Calculated properties

At the r²SCAN+U level, In$_{7}$V$_{8}$MoO$_{28}$ (space group P1, no. 1) shows a formation energy from the elements of -2.2 eV atom⁻¹. At the r2SCAN meta-GGA level, NaIrBi (space group P4/nmm, no. 129) shows a formation energy from the elements of -0.1 eV atom⁻¹. According to r²SCAN+rVV10, CuV$_{3}$O$_{8}$ (space group C2/m, no. 12) has a formation energy from the elements of -2.3 eV atom⁻¹. At the r²SCAN+rVV10 level, CsLaCdTe$_{3}$ (space group Cmcm, no. 63) shows a formation energy from the elements of -1.4 eV atom⁻¹. According to r²SCAN+U, La8Cu7CoO24 (space group Pm-3m) has a formation energy from the elements of -2.3 eV atom⁻¹. According to r2SCAN meta-GGA, Ni$_{2}$PtSi$_{4}$ (space group R$\bar{3}$m, no. 166) has a formation energy from the elements of -0.5 eV atom⁻¹. At the r2SCAN meta-GGA level, Sr$_{10}$MnRu$_{4}$O$_{20}$ (space group I4/m, no. 87) shows a formation energy from the elements of -2.4 eV atom⁻¹. According to DFT (PBEsol), Bi$_{2}$TiO$_{5}$ (space group Cmc2$_{1}$, no. 36) has a formation energy from the elements of -2.0 eV atom⁻¹. At the r2SCAN meta-GGA level, TaNbSe$_{3}$ (space group P2$_{1}$/m, no. 11) shows a formation energy from the elements of -0.9 eV atom⁻¹. According to r2SCAN meta-GGA, ThCoGa (space group P$\bar{6}$2m, no. 189) has a formation energy from the elements of -0.4 eV atom⁻¹. According to r2SCAN meta-GGA, Y$_{2}$B$_{4}$C (space group Immm, no. 71) has a formation energy from the elements of -0.6 eV atom⁻¹. According to HSEsol, Mg$_{8}$Be$_{7}$SnTe$_{16}$ (space group P1, no. 1) (NM calculation) has a formation energy from the elements of -0.7 eV atom⁻¹. At the r²SCAN+rVV10 level, Ag2CdGeTe2Se2 (space group C2) shows a formation energy from the elements of -0.2 eV atom⁻¹. At the r2SCAN meta-GGA level, YRh4Ge2 (space group Pnma) shows a formation energy from the elements of -0.8 eV atom⁻¹. According to r2SCAN meta-GGA, CaCoO$_{3}$ (space group Cmcm, no. 63) has a formation energy from the elements of -2.0 eV atom⁻¹. According to r2SCAN meta-GGA, K$_{2}$PuO$_{4}$ (space group I4/mmm, no. 139) has a formation energy from the elements of -2.5 eV atom⁻¹. At the r2SCAN meta-GGA level, zincblende boron antimonide shows a formation energy from the elements of 0.3 eV atom⁻¹. According to B3LYP, Lu$_{7}$Bi$_{8}$ScO$_{32}$ (space group I222, no. 23) has a formation energy from the elements of -2.0 eV atom⁻¹. At the r²SCAN+rVV10 level, cubic strontium titanate (space group Pm$\bar{3}$m, no. 221) shows a formation energy from the elements of -3.5 eV atom⁻¹. As measured, SrTiO3 (Pm-3m) has a formation enthalpy of -1672.4 kJ/mol, or -3.4666 eV/atom (298 K). According to r2SCAN meta-GGA, Mn$_{3}$Pt$_{7}$ (space group Cmmm, no. 65) has a formation energy from the elements of -0.6 eV atom⁻¹. According to HSE06 hybrid DFT, Cu2Ga2Se3S (space group C2) has a formation energy from the elements of -0.7 eV atom⁻¹. At the r²SCAN+rVV10 level, HfGeTe$_{3}$ (space group Pnma, no. 62) shows a formation energy from the elements of -0.6 eV atom⁻¹. At the r2SCAN meta-GGA level, SmRh$_{3}$ (space group Pm$\bar{3}$m, no. 221) shows a formation energy from the elements of -0.4 eV atom⁻¹. At the r²SCAN+U level, Ge$_{2}$V$_{2}$O$_{7}$ (space group C2/c, no. 15) shows a formation energy from the elements of -2.1 eV atom⁻¹. At the r²SCAN+rVV10 level, Ga2GeS (space group I-42d) shows a formation energy from the elements of -0.4 eV atom⁻¹. At the r2SCAN meta-GGA level, LiPr$_{2}$Ir$_{2}$ (space group Immm, no. 71) shows a formation energy from the elements of -0.6 eV atom⁻¹. At the r²SCAN+rVV10 level, HfTi3 (space group P63/mmc) shows a formation energy from the elements of 0.0 eV atom⁻¹. According to r2SCAN meta-GGA, CeRh$_{6}$Ge$_{4}$ (space group P$\bar{6}$m2, no. 187) has a formation energy from the elements of -0.8 eV atom⁻¹. According to r2SCAN meta-GGA, LaFeAl$_{4}$ (space group Pmma, no. 51) has a formation energy from the elements of -0.4 eV atom⁻¹. At the r²SCAN+rVV10 level, Mg$_{3}$ZnS$_{4}$ (space group Pmn2$_{1}$, no. 31) shows a formation energy from the elements of -1.5 eV atom⁻¹. At the r²SCAN+rVV10 level, Mg$_{3}$CdTe$_{4}$ (space group P$\bar{4}$3m, no. 215) (NM calculation) shows a formation energy from the elements of -0.9 eV atom⁻¹. At the r2SCAN meta-GGA level, Cs$_{2}$Ba$_{2}$(CO$_{3}$)$_{3}$ (space group I2$_{1}$3, no. 199) shows a formation energy from the elements of -2.2 eV atom⁻¹.